Simulation summary

PBE run on WSiGe₂ (P4̄m2, No. 115) finished: calculated band-gap energy = 0.00 eV
PET-OMat-S (machine-learned potential) run on Mn₄WVZr₂ (R3̄m, No. 166) finished: compression modulus = 173 GPa
GFN1-xTB (tight binding) run on zinc-blende BP, +3% (001) biaxial strain finished: total energy per atom referenced to zero strain = 21.56 meV per atom, average in-plane stress (tensile positive) = 9.233 GPa
r²SCAN run on RhHgPb4 (I422), +0.75% uniaxial strain along [100] finished: lattice parameter c = 5.729 Å, calculated density = 12.29 g/cm^3, ⟨dNN⟩ = 3.016 Å, shortest Rh–neighbor distance in the first coordination shell = 2.865 Å, distance from rhodium to the furthest atom in its first coordination sphere = 3.115 Å, mean transverse normal strain = -0.268 %
PBEsol run on ordered AlIn₀.₅Ga₀.₅O₃ (P6̄m2, No. 187) finished: average electron effective mass = 0.27 m0
PBE+D3(BJ) run on Mo3ReS8 (Pmm2), -3% biaxial strain in the (010) plane finished: distance from sulfur to the furthest atom in its first coordination sphere = 2.417 Å, lattice strain perpendicular to the (010) planes = 1.323 %
PBE run on ordered CuCl₀.₈Br₀.₂ (I4/mmm, No. 139) finished: formation energy = -0.25 eV/atom
PBE run on PtTiSi₄ (R3̄m, No. 166) finished: cell volume per atom = 16.2 Å³/atom
r²SCAN run on TaVO5 (Pm) finished: hole effective mass mh* harmonically averaged over directions = 1.837 m0
PW91 run on ordered Si₀.₅Ge₀.₅ (R3̄m, No. 166) finished: calculated band-gap energy = 0.50 eV; vs measured: Si0.5Ge0.5 (alloy, amorphous): optical gap 1.43 eV (film, hydrogenated a-Si,Ge:H, about 50 at.% Ge, magnetron sputtered, Tauc plot)
SevenNet-0 (machine-learned potential) run on ordered MgZr₀.₅Ti₀.₅O₃ (P4/mmm, No. 123) finished: formation energy = -2.46 eV/atom
SevenNet-l3i5 (machine-learned potential) run on GaIn₂P₃ (P3m1, No. 156) finished: formation energy = -0.26 eV/atom
PBE run on Sr₃AsBi (Pm3̄m, No. 221), pressurized to 3 GPa finished: cell volume per atom = 37.3 Å³/atom
PBE run on ZnCa₂N₂ (I4/mmm, No. 139), +1.2% [110] uniaxial strain (remark: doubtful) finished: average high-frequency dielectric constant = 6.300, directionally averaged long-wavelength refractive index = 2.510
LDA run on Sn2GeSi5 (Cm) (remark: doubtful: it includes the strain energy of another functional's geometry) finished: formation energy = 0.12 eV/atom
PBEsol run on ordered KCl₀.₅Br₀.₅ (R3̄m, No. 166), +0.75% (0001) biaxial strain finished: unit-cell edge length a = 4.537 Å, lattice parameter c = 21.94 Å, calculated density = 2.465 g/cm^3, ⟨dNN⟩ = 3.170 Å, shortest Br–neighbor distance in the first coordination shell = 3.246 Å, distance from bromine to the furthest atom in its first coordination sphere = 3.246 Å
rSCAN run on δ′-NbN (P63/mmc) finished: near-Fermi-level density of states (DOS, window half-width ≈ 0.2 eV) = 0.306 states/eV per atom
PBEsol run on ZnMnS₂ (Cm, No. 8), +1% (010) biaxial strain finished: distance from zinc to the furthest atom in its first coordination sphere = 2.341 Å, lattice strain perpendicular to the (010) planes = -0.887 %
PBE run on FePt2Ni9 (P4/mmm) finished: unit-cell edge length a = 3.622 Å, lattice parameter c = 10.84 Å, calculated density = 11.38 g/cm^3, ⟨dNN⟩ = 2.526 Å, shortest Ni–neighbor distance in the first coordination shell = 2.490 Å, distance from nickel to the furthest atom in its first coordination sphere = 2.612 Å
PBE+U run on Ga₁₀Ru₂Eu (Cmcm, No. 63) finished: cell volume per atom = 17.3 Å³/atom
LDA run on ordered Zr₀.₅Ti₀.₅O₂ (P4̄m2, No. 115), pressurized to 2.5 GPa (remark: doubtful) finished: average electron effective mass = 0.90 m0
r²SCAN run on NiRhCo₂P₂ (P6̄2m, No. 189), +2% [0001] uniaxial strain finished: highest spin moment of any atom = 0.957 μB
PBE+D3(BJ) run on AlVAs2I2 (Cm), -3% uniaxial strain along [010] finished: magnetic moment = 0.13 Bohr magnetons per atom
PBE run on Pb₂Na₅O₆ (P3̄1m, No. 162) finished: calculated density = 4.873 g/cm^3, ⟨dNN⟩ = 2.205 Å, unit-cell edge length a = 6.152 Å, lattice parameter c = 6.502 Å, average distance from the Na site to its first coordination shell = 2.217 Å